Simulation summary

compound & symmetry & system & lab value & method & computed bandgap [eV] \\
\hline
AgF$_2$Li & P6$_3$/mmc & (11-20) slab, 5.9 Å thick layer & - & GGA-PBEsol & 1.81 \\
NaOSY & P3m1 & - & - & HSE06@PBE & 4.67 \\
AsI$_6$Sb & R3 & - & - & HSE06@PBE & 2.50 \\
GeHfO$_4$ & I-4m2 & (100) slab, 3.8 Å thick layer & - & HSE06@PBE & 4.97 \\
HfPtS$_2$Se$_2$ & Pm & sheet, 1-layer slab & - & r²SCAN+D3(BJ) & 0.82 \\
A-La$_2$O$_3$ & - & - & band gap 6.0 eV (approximate) & vdW-DF2 & 3.75 \\
La2LuYO6 & Pm & - & - & GGA-PBEsol & 3.89 \\
MoSTe$_3$W & P3m1 & - & - & HSE & 0.78 \\